DFT results

crystal & symmetry & method & remark & formation energy per atom [eV per atom] \\
\hline
TiTaGe2 & P4/mmm & LDA & doubtful: it includes the strain energy of another functional's geometry & -0.28 \\